First-principles data

[r²SCAN+rVV10 shifted to the HSE06 gap] Ga2Fr2SeS3 [P1]: direct absorption edge (α = 1 μm⁻¹) = 4.07 eV, calculated absorption threshold measured from the band-gap energy = 0.21 eV, direct absorption edge (α = 10 μm⁻¹) = 4.58 eV, direct optical absorption coefficient α at λ = 589 nm = 0.00 per μm, limiting efficiency of a 0.5-micrometre-thick solar cell based on the direct absorption spectrum = 0.0 %
[r²SCAN+rVV10 shifted to the HSE06 gap] C8H10Cl3PTi [P-1]: direct absorption edge (α = 1 μm⁻¹) = 3.18 eV, calculated absorption threshold measured from the band-gap energy = 0.02 eV, direct absorption edge (α = 10 μm⁻¹) = 3.62 eV, direct optical absorption coefficient α at λ = 589 nm = 0.00 per μm, limiting efficiency of a 0.5-micrometre-thick solar cell based on the direct absorption spectrum = 2.9 %
[r²SCAN+U+rVV10 shifted to the HSE06 gap] C12H18Dy2N2NiO20 [P-1] (remark: 4f levels left out): direct absorption edge (α = 1 μm⁻¹) = 5.49 eV, calculated absorption threshold measured from the band-gap energy = 0.94 eV, direct absorption edge (α = 10 μm⁻¹) = 6.49 eV, direct optical absorption coefficient α at λ = 589 nm = 0.00 per μm, limiting efficiency of a 0.5-micrometre-thick solar cell based on the direct absorption spectrum = 0.0 %
[r²SCAN shifted to the HSE06 gap] K2RbCs3F6 [C2/m]: direct absorption edge (α = 1 μm⁻¹) = 7.79 eV, calculated absorption threshold measured from the band-gap energy = 0.20 eV, direct absorption edge (α = 10 μm⁻¹) = 8.49 eV, direct optical absorption coefficient α at λ = 589 nm = 0.00 per μm, limiting efficiency of a 0.5-micrometre-thick solar cell based on the direct absorption spectrum = 0.0 %
[r²SCAN+U shifted to the HSE06 gap] NiV2O6 [C2/c]: direct absorption edge (α = 1 μm⁻¹) = 3.94 eV, calculated absorption threshold measured from the band-gap energy = 0.02 eV, direct absorption edge (α = 10 μm⁻¹) = 4.08 eV, direct optical absorption coefficient α at λ = 589 nm = 0.00 per μm, limiting efficiency of a 0.5-micrometre-thick solar cell based on the direct absorption spectrum = 0.1 %
[r²SCAN+rVV10 shifted to the HSE06 gap] C11H13ClN2O [P-1]: direct absorption edge (α = 1 μm⁻¹) = 4.12 eV, calculated absorption threshold measured from the band-gap energy = 0.15 eV, direct absorption edge (α = 10 μm⁻¹) = 4.21 eV, direct optical absorption coefficient α at λ = 589 nm = 0.00 per μm, limiting efficiency of a 0.5-micrometre-thick solar cell based on the direct absorption spectrum = 0.0 %
[r²SCAN+rVV10 shifted to the HSE06 gap] Sr2ICl3 [Amm2]: direct absorption edge (α = 1 μm⁻¹) = 5.49 eV, calculated absorption threshold measured from the band-gap energy = 0.18 eV, direct absorption edge (α = 10 μm⁻¹) = 6.05 eV, direct optical absorption coefficient α at λ = 589 nm = 0.00 per μm, limiting efficiency of a 0.5-micrometre-thick solar cell based on the direct absorption spectrum = 0.0 %
[r²SCAN+rVV10 shifted to the HSE06 gap] Ba2SbO2SBr [P21/m]: direct absorption edge (α = 1 μm⁻¹) = 3.98 eV, calculated absorption threshold measured from the band-gap energy = 0.39 eV, direct absorption edge (α = 10 μm⁻¹) = 4.47 eV, direct optical absorption coefficient α at λ = 589 nm = 0.00 per μm, limiting efficiency of a 0.5-micrometre-thick solar cell based on the direct absorption spectrum = 0.0 %
[r²SCAN+rVV10 shifted to the HSE06 gap] Sn2SrO3 [Pcca]: direct absorption edge (α = 1 μm⁻¹) = 3.19 eV, calculated absorption threshold measured from the band-gap energy = 0.44 eV, direct absorption edge (α = 10 μm⁻¹) = 3.65 eV, direct optical absorption coefficient α at λ = 589 nm = 0.00 per μm, limiting efficiency of a 0.5-micrometre-thick solar cell based on the direct absorption spectrum = 2.5 %
[r²SCAN shifted to the HSE06 gap] RuCaLi2F8 [Cmmm]: direct absorption edge (α = 1 μm⁻¹) = 4.11 eV, calculated absorption threshold measured from the band-gap energy = 1.12 eV, direct absorption edge (α = 10 μm⁻¹) = 5.65 eV, direct optical absorption coefficient α at λ = 589 nm = 0.00 per μm, limiting efficiency of a 0.5-micrometre-thick solar cell based on the direct absorption spectrum = 0.1 %
[r²SCAN shifted to the HSE06 gap] BiBaBS4 [C2/m]: direct absorption edge (α = 1 μm⁻¹) = 3.02 eV, calculated absorption threshold measured from the band-gap energy = 0.24 eV, direct absorption edge (α = 10 μm⁻¹) = 3.24 eV, direct optical absorption coefficient α at λ = 589 nm = 0.00 per μm, limiting efficiency of a 0.5-micrometre-thick solar cell based on the direct absorption spectrum = 4.0 %
[r²SCAN shifted to the HSE06 gap] Mo4Bi2SrO16 [C2/c]: direct absorption edge (α = 1 μm⁻¹) = 3.96 eV, calculated absorption threshold measured from the band-gap energy = 0.01 eV, direct absorption edge (α = 10 μm⁻¹) = 4.00 eV, direct optical absorption coefficient α at λ = 589 nm = 0.00 per μm, limiting efficiency of a 0.5-micrometre-thick solar cell based on the direct absorption spectrum = 0.0 %
[r²SCAN shifted to the HSE06 gap] NaK3H4 [Cmmm]: direct absorption edge (α = 1 μm⁻¹) = 4.23 eV, calculated absorption threshold measured from the band-gap energy = 0.17 eV, direct absorption edge (α = 10 μm⁻¹) = 4.53 eV, direct optical absorption coefficient α at λ = 589 nm = 0.00 per μm, limiting efficiency of a 0.5-micrometre-thick solar cell based on the direct absorption spectrum = 0.0 %
[r²SCAN shifted to the HSE06 gap] Ti2CaTeO8 [C2/m]: direct absorption edge (α = 1 μm⁻¹) = 4.55 eV, calculated absorption threshold measured from the band-gap energy = 0.86 eV, direct absorption edge (α = 10 μm⁻¹) = 4.94 eV, direct optical absorption coefficient α at λ = 589 nm = 0.00 per μm, limiting efficiency of a 0.5-micrometre-thick solar cell based on the direct absorption spectrum = 0.0 %
[r²SCAN+U shifted to the HSE06 gap] vistepite (SnMn4H2Si4B2O18): direct absorption edge (α = 1 μm⁻¹) = 5.31 eV, calculated absorption threshold measured from the band-gap energy = 0.78 eV, direct absorption edge (α = 10 μm⁻¹) = 7.07 eV, direct optical absorption coefficient α at λ = 589 nm = 0.00 per μm, limiting efficiency of a 0.5-micrometre-thick solar cell based on the direct absorption spectrum = 0.0 %
[r²SCAN shifted to the HSE06 gap] SnHfF6 [C2/m]: direct absorption edge (α = 1 μm⁻¹) = 5.80 eV, calculated absorption threshold measured from the band-gap energy = 0.02 eV, direct absorption edge (α = 10 μm⁻¹) = 6.05 eV, direct optical absorption coefficient α at λ = 589 nm = 0.00 per μm, limiting efficiency of a 0.5-micrometre-thick solar cell based on the direct absorption spectrum = 0.0 %
[r²SCAN+rVV10 shifted to the HSE06 gap] K5RbCl6 [C2/m]: direct absorption edge (α = 1 μm⁻¹) = 6.55 eV, calculated absorption threshold measured from the band-gap energy = 0.01 eV, direct absorption edge (α = 10 μm⁻¹) = 7.28 eV, direct optical absorption coefficient α at λ = 589 nm = 0.00 per μm, limiting efficiency of a 0.5-micrometre-thick solar cell based on the direct absorption spectrum = 0.0 %
[r²SCAN shifted to the HSE06 gap] EuMgC2O6 [R-3]: direct absorption edge (α = 1 μm⁻¹) = 3.41 eV, calculated absorption threshold measured from the band-gap energy = 0.09 eV, direct absorption edge (α = 10 μm⁻¹) = 3.89 eV, direct optical absorption coefficient α at λ = 589 nm = 0.00 per μm, limiting efficiency of a 0.5-micrometre-thick solar cell based on the direct absorption spectrum = 1.6 %
[r²SCAN shifted to the HSE06 gap + SOC] KHIF [Cm]: direct absorption edge (α = 1 μm⁻¹) = 5.06 eV, calculated absorption threshold measured from the band-gap energy = 0.08 eV, direct absorption edge (α = 10 μm⁻¹) = 6.08 eV, direct optical absorption coefficient α at λ = 589 nm = 0.00 per μm, limiting efficiency of a 0.5-micrometre-thick solar cell based on the direct absorption spectrum = 0.0 %
[r²SCAN+rVV10 shifted to the HSE06 gap] Li4HI5 [Cm]: direct absorption edge (α = 1 μm⁻¹) = 4.13 eV, calculated absorption threshold measured from the band-gap energy = 0.13 eV, direct absorption edge (α = 10 μm⁻¹) = 4.38 eV, direct optical absorption coefficient α at λ = 589 nm = 0.00 per μm, limiting efficiency of a 0.5-micrometre-thick solar cell based on the direct absorption spectrum = 0.0 %
[r²SCAN+rVV10 shifted to the HSE06 gap] C4H5ON2I [P-1]: direct absorption edge (α = 1 μm⁻¹) = 4.86 eV, calculated absorption threshold measured from the band-gap energy = 0.28 eV, direct absorption edge (α = 10 μm⁻¹) = 5.10 eV, direct optical absorption coefficient α at λ = 589 nm = 0.00 per μm, limiting efficiency of a 0.5-micrometre-thick solar cell based on the direct absorption spectrum = 0.0 %
[r²SCAN+rVV10 shifted to the HSE06 gap] In2MgRbCl5 [Immm]: direct absorption edge (α = 1 μm⁻¹) = 3.97 eV, calculated absorption threshold measured from the band-gap energy = 0.03 eV, direct absorption edge (α = 10 μm⁻¹) = 4.54 eV, direct optical absorption coefficient α at λ = 589 nm = 0.00 per μm, limiting efficiency of a 0.5-micrometre-thick solar cell based on the direct absorption spectrum = 0.0 %
[r²SCAN shifted to the HSE06 gap] LaNb3O9 [P21/m]: direct absorption edge (α = 1 μm⁻¹) = 4.16 eV, calculated absorption threshold measured from the band-gap energy = 0.13 eV, direct absorption edge (α = 10 μm⁻¹) = 4.37 eV, direct optical absorption coefficient α at λ = 589 nm = 0.00 per μm, limiting efficiency of a 0.5-micrometre-thick solar cell based on the direct absorption spectrum = 0.0 %
[r²SCAN+rVV10 shifted to the HSE06 gap] CaC2O4N4H6 [P21/c]: direct absorption edge (α = 1 μm⁻¹) = 6.87 eV, calculated absorption threshold measured from the band-gap energy = 0.46 eV, direct absorption edge (α = 10 μm⁻¹) = 7.28 eV, direct optical absorption coefficient α at λ = 589 nm = 0.00 per μm, limiting efficiency of a 0.5-micrometre-thick solar cell based on the direct absorption spectrum = 0.0 %